{"compound": "Rh3Pt7", "space_group": "No. 12", "method": "r2SCAN", "states at the Fermi level [per eV per atom]": 1.34}
{"compound": "Sc6PSe5", "space_group": "No. 12", "method": "r2SCAN", "states at the Fermi level [per eV per atom]": 0.48}
{"compound": "MgIr2Ga", "space_group": "No. 123", "method": "r2SCAN", "states at the Fermi level [per eV per atom]": 0.22}
{"compound": "Au8Zn2Si", "space_group": "Immm", "method": "r2SCAN", "states at the Fermi level [per eV per atom]": 0.29}
{"compound": "BaSrFeO4", "space_group": "Cmcm", "method": "r2SCAN+U", "states at the Fermi level [per eV per atom]": 0.081}
{"compound": "TaRh6In5", "space_group": "Cmmm", "method": "r2SCAN", "states at the Fermi level [per eV per atom]": 0.35}
{"compound": "gamma2-Mn5Al8", "space_group": "R3m", "method": "r2SCAN", "states at the Fermi level [per eV per atom]": 0.41}
{"compound": "RuIr2Ga3", "space_group": "Cmmm", "method": "r2SCAN", "states at the Fermi level [per eV per atom]": 0.19}
{"compound": "Y10In3Te3", "space_group": "P-62m", "method": "r2SCAN", "states at the Fermi level [per eV per atom]": 0.45}
{"compound": "Sr4ZnGa", "space_group": "No. 123", "method": "r2SCAN+rVV10", "states at the Fermi level [per eV per atom]": 0.61}
{"compound": "Y7Ir2Bi2", "space_group": "No. 44", "method": "r2SCAN", "states at the Fermi level [per eV per atom]": 0.49}
{"compound": "Ce2Pd4In5", "space_group": "No. 11", "method": "r2SCAN", "states at the Fermi level [per eV per atom]": 0.49}